Computed values

Mg15PtTi16O48 [P1]
functional: r2SCAN
density: 4.23 g/cm³
energy above competing phases: 50 meV/atom
cohesive energy: 6.16 eV/atom

CsSmS2 [R-3m]
functional: r2SCAN
density: 4.73 g/cm³

BaB2C5 [C2, #5]
functional: r2SCAN+rVV10
density: 3.49 g/cm³
cohesive energy: 6.92 eV/atom
states at Fermi level: 0.01 per eV per atom

Zr2Mo3C5 [P-6m2]
functional: LDA
density: 8.14 g/cm³
energy above competing phases: 30 meV/atom
states at Fermi level: 0.20 per eV per atom

BiSc3S6 [P21/m, #11]
functional: r2SCAN
density: 4.24 g/cm³
energy above competing phases: 46 meV/atom
cohesive energy: 4.90 eV/atom

Co2Ni3P3 [I4/mmm, #139]
functional: r2SCAN
density: 6.48 g/cm³
energy above competing phases: 31 meV/atom
cohesive energy: 4.68 eV/atom
states at Fermi level: 0.63 per eV per atom

Ta4Tc [I4/m, #87]
functional: r2SCAN
density: 15.88 g/cm³
energy above competing phases: 17 meV/atom
cohesive energy: 7.87 eV/atom
states at Fermi level: 0.76 per eV per atom

MgAlVO4 [Imma]
functional: r2SCAN
density: 3.92 g/cm³
energy above competing phases: 22 meV/atom
cohesive energy: 6.04 eV/atom

Sc4SeS5 [C2/m]
functional: r2SCAN
density: 3.14 g/cm³
energy above competing phases: 95 meV/atom
cohesive energy: 5.39 eV/atom

La3TaN4 [C2/m, #12]
functional: PBEsol
density: 8.92 g/cm³
energy above competing phases: 38 meV/atom
states at Fermi level: 0.28 per eV per atom

CaPd3AlSi [P-6m2]
functional: r2SCAN
density: 6.61 g/cm³
energy above competing phases: 53 meV/atom
cohesive energy: 4.60 eV/atom
states at Fermi level: 0.53 per eV per atom

HgAsO3I [P-1]
functional: r2SCAN+rVV10
density: 6.22 g/cm³
cohesive energy: 3.23 eV/atom

Ag4MgAl3O8 [R-3m, #166]
functional: r2SCAN
density: 6.16 g/cm³
energy above competing phases: 23 meV/atom
cohesive energy: 4.92 eV/atom
states at Fermi level: 0.27 per eV per atom

HfZrSe4 [P-3m1, #164]
functional: r2SCAN+rVV10
density: 6.38 g/cm³
energy above competing phases: 1 meV/atom
cohesive energy: 5.47 eV/atom

LiBiSe2 [R-3m, #166]
functional: r2SCAN+rVV10
density: 6.50 g/cm³
energy above competing phases: -23 meV/atom
cohesive energy: 3.21 eV/atom

YbHg2In [Fm-3m, #225]
functional: r2SCAN+rVV10
density: 12.44 g/cm³
energy above competing phases: -8 meV/atom
cohesive energy: 2.09 eV/atom
states at Fermi level: 0.45 per eV per atom